First-principles data

Calculations on Gd2CI in P63/mmc with r²SCAN yield a reflectivity (450 nm) of 32 %, a reflectivity (550 nm) of 24 %, a reflectivity (633 nm) of 24 % and a reflectivity (650 nm) of 24 %.
With r²SCAN, we obtain for IrPdB in Fdd2 a reflectivity (450 nm) of 49 %, a reflectivity (550 nm) of 49 %, a reflectivity (633 nm) of 52 % and a reflectivity (650 nm) of 53 %.
With r2SCAN+rVV10, we obtain for Ir3La8Te4S in #166 a reflectivity (450 nm) of 44 %, a reflectivity (550 nm) of 36 %, a reflectivity (633 nm) of 30 % and a reflectivity (650 nm) of 29 %.
Calculations on Ag2Ca in #74 with r²SCAN yield a reflectivity (450 nm) of 72 %, a reflectivity (550 nm) of 76 %, a reflectivity (633 nm) of 74 % and a reflectivity (650 nm) of 73 %.
With r²SCAN, we obtain for Pt3Bi2 in Ibam a reflectivity (450 nm) of 52 %, a reflectivity (550 nm) of 54 %, a reflectivity (633 nm) of 58 % and a reflectivity (650 nm) of 58 %.
With r²SCAN, we obtain for Co2NiPt in I-4m2 a reflectivity (450 nm) of 65 %, a reflectivity (550 nm) of 64 %, a reflectivity (633 nm) of 64 % and a reflectivity (650 nm) of 65 %.
With r²SCAN, we obtain for In2Ni4Y2La in #12 a reflectivity (450 nm) of 51 %, a reflectivity (550 nm) of 54 %, a reflectivity (633 nm) of 55 % and a reflectivity (650 nm) of 55 %.
Calculations on SnAg3Ca4 in #166 with r²SCAN yield a reflectivity (450 nm) of 37 %, a reflectivity (550 nm) of 55 %, a reflectivity (633 nm) of 66 % and a reflectivity (650 nm) of 69 %.
With r²SCAN, we obtain for Ag5AsSe6 in #12 a reflectivity (450 nm) of 40 %, a reflectivity (550 nm) of 33 %, a reflectivity (633 nm) of 35 % and a reflectivity (650 nm) of 42 %.
With r²SCAN, we obtain for Rh4La3Si2 in #12 a reflectivity (450 nm) of 51 %, a reflectivity (550 nm) of 54 %, a reflectivity (633 nm) of 54 % and a reflectivity (650 nm) of 54 %.
With r²SCAN, we obtain for Y3Ca2S6 in #12 a reflectivity (450 nm) of 16 %, a reflectivity (550 nm) of 12 %, a reflectivity (633 nm) of 10 % and a reflectivity (650 nm) of 9 %.
With r²SCAN, we obtain for ZnNi6Mo in #123 a reflectivity (450 nm) of 67 %, a reflectivity (550 nm) of 68 %, a reflectivity (633 nm) of 68 % and a reflectivity (650 nm) of 69 %.
Calculations on Chevrel-phase Mo6PrS8 with r²SCAN yield a reflectivity (450 nm) of 41 %, a reflectivity (550 nm) of 44 %, a reflectivity (633 nm) of 44 % and a reflectivity (650 nm) of 44 %.
Calculations on TiW2AlC2 in P63/mmc with r²SCAN yield a reflectivity (450 nm) of 45 %, a reflectivity (550 nm) of 47 %, a reflectivity (633 nm) of 49 % and a reflectivity (650 nm) of 49 %.
Calculations on Sn4As3Se in #65 with r2SCAN+rVV10 yield a reflectivity (450 nm) of 69 %, a reflectivity (550 nm) of 73 %, a reflectivity (633 nm) of 67 % and a reflectivity (650 nm) of 65 %.
Calculations on SnZn2 in #44 with r²SCAN yield a reflectivity (450 nm) of 76 %, a reflectivity (550 nm) of 74 %, a reflectivity (633 nm) of 75 % and a reflectivity (650 nm) of 75 %.
Calculations on Ga7Al3 in P-1 with r²SCAN yield a reflectivity (450 nm) of 88 %, a reflectivity (550 nm) of 87 %, a reflectivity (633 nm) of 87 % and a reflectivity (650 nm) of 87 %.
With r²SCAN, we obtain for TaZr2C2 in #15 a reflectivity (450 nm) of 42 %, a reflectivity (550 nm) of 45 %, a reflectivity (633 nm) of 47 % and a reflectivity (650 nm) of 48 %.
Calculations on Ga5Au in #12 with r²SCAN yield a reflectivity (450 nm) of 79 %, a reflectivity (550 nm) of 78 %, a reflectivity (633 nm) of 78 % and a reflectivity (650 nm) of 78 %.
Calculations on ZnNi2Sc in #139 with r²SCAN yield a reflectivity (450 nm) of 52 %, a reflectivity (550 nm) of 47 %, a reflectivity (633 nm) of 54 % and a reflectivity (650 nm) of 55 %.
Calculations on Zn2AuAg2 in #12 with r²SCAN yield a reflectivity (450 nm) of 57 %, a reflectivity (550 nm) of 77 %, a reflectivity (633 nm) of 83 % and a reflectivity (650 nm) of 85 %.
Calculations on Bi4AuPd3Ba2 in #115 with r2SCAN+rVV10 yield a reflectivity (450 nm) of 40 %, a reflectivity (550 nm) of 43 %, a reflectivity (633 nm) of 48 % and a reflectivity (650 nm) of 49 %.
Calculations on Pt2TmB in #180 with r²SCAN yield a reflectivity (450 nm) of 43 %, a reflectivity (550 nm) of 50 %, a reflectivity (633 nm) of 47 % and a reflectivity (650 nm) of 47 %.
With r²SCAN, we obtain for Pt8La2Sb in #38 a reflectivity (450 nm) of 51 %, a reflectivity (550 nm) of 55 %, a reflectivity (633 nm) of 59 % and a reflectivity (650 nm) of 60 %.
With r²SCAN, we obtain for IrFe2Si in #99 a reflectivity (450 nm) of 47 %, a reflectivity (550 nm) of 56 %, a reflectivity (633 nm) of 61 % and a reflectivity (650 nm) of 62 %.
Calculations on Sn2Mg3 in #167 with r²SCAN yield a reflectivity (450 nm) of 71 %, a reflectivity (550 nm) of 58 %, a reflectivity (633 nm) of 53 % and a reflectivity (650 nm) of 53 %.
Calculations on RbP in Pnma with r2SCAN+rVV10 yield a reflectivity (450 nm) of 14 %, a reflectivity (550 nm) of 21 %, a reflectivity (633 nm) of 24 % and a reflectivity (650 nm) of 27 %.
Calculations on IrRuLa2P2O2 in #115 with r²SCAN yield a reflectivity (450 nm) of 33 %, a reflectivity (550 nm) of 39 %, a reflectivity (633 nm) of 39 % and a reflectivity (650 nm) of 39 %.
With r²SCAN, we obtain for In4Rh2CaSr in #38 a reflectivity (450 nm) of 46 %, a reflectivity (550 nm) of 47 %, a reflectivity (633 nm) of 56 % and a reflectivity (650 nm) of 58 %.
Calculations on Ta4Ru5Sn in P4/mmm with r²SCAN yield a reflectivity (450 nm) of 54 %, a reflectivity (550 nm) of 52 %, a reflectivity (633 nm) of 48 % and a reflectivity (650 nm) of 47 %.
Calculations on Ga5Ba4 in #194 with r²SCAN yield a reflectivity (450 nm) of 49 %, a reflectivity (550 nm) of 54 %, a reflectivity (633 nm) of 56 % and a reflectivity (650 nm) of 56 %.
Calculations on Zn2V3C in #213 with r²SCAN yield a reflectivity (450 nm) of 53 %, a reflectivity (550 nm) of 52 %, a reflectivity (633 nm) of 55 % and a reflectivity (650 nm) of 56 %.